Computed values

crystal; symmetry; case; functional; remark; result
MnO₁₂Sb₄; P1, #1; -; r2SCAN+U; -; "fully quasiharmonic direction-averaged coefficient of linear thermal expansion at 300 K (r²SCAN+U) 5.9 ppm/K; proportion of the positive part of the thermal expansion coefficient α at 300 K cancelled by phonons with Grüneisen parameter γ < 0, from r2SCAN with a Hubbard U correction 2 %"
B₂CrInO₆; R-3, #148; -; HSE06; -; "birefringence Δn (λ = 193 nm, HSE06 bands) 0.101; HSE06 refractive index at 193 nm 2.35"
CsSb₂Tl₄; Cmmm, #65; -; r2SCAN+rVV10; -; "plasma energy along the a direction 3.00 eV; b-axis plasma frequency 2.50 eV; plasma energy along the c direction 3.14 eV; plasma frequency maximized over polarization directions 3.14 eV"
O₆Pd₃Sr; Cmmm, #65; -; r²SCAN; -; "theoretical density 6.89 g/cm^3; decomposition energy ΔEd (compound minus competing phases) -2 meV/atom; energy of cohesion 4.21 eV per atom"
Nb₂PdS₆; C2/m, #12; -; r2SCAN+rVV10; -; "b-axis plasma frequency 2.67 eV; plasma energy along the c direction 0.81 eV; plasma frequency maximized over polarization directions 2.67 eV"
La₂Ni₄Si₃Zn(112) slab; P-4m2, #115; no spin; r²SCAN; -; E_surf 1.30 J/m^2
HgMgTe₂; I-42d, #122; -; r2SCANh; -; volume 34.5 Å³/atom
Ba3SrMo4O16; P-4; temperature: 900, bands: hse06, carriers: electrons, doping: 19; strained cells' levels (r2SCAN, without spin-orbit coupling); -; deformation potential constant E1 for electrons 0.9 eV
Ge₂O₆Sn(100) slab; P4₂/mnm, #136; -; r2SCAN+rVV10; -; E_surf 1.44 J/m^2
silver metasilicate (Ag₂SiO₃); P2₁2₁2₁, #19; -; r2SCAN with the gap of HSE06, with independent particles; -; "film extinction coefficient at 365 nm 0.12; thin-film refractive index (n) at λ = 365 nm 2.23"
PbSc3N2; P63/mmc; -; r²SCAN; -; volume 15.3 Å³/atom
CoMg₂O₈V₂; Cmce, #64; -; r2SCAN+U; the magnetic order is undecided; net magnetic moment μ 0.23 μB per atom
SrMnTeO6; P312; -; HSE06, on the structure from r2SCAN; -; ion-clamped dielectric constant 3.81
Ti6Ni7Al16; Fm-3m; -; r²SCAN; -; net magnetic moment μ 0.00 μB per atom
CuGaMnS₃; Cm, #8; -; r²SCAN; -; volume 19.5 Å³/atom
Ga₂Mg₂N₄Sr; P4/m, #83; -; r²SCAN; -; volume 12.8 Å³/atom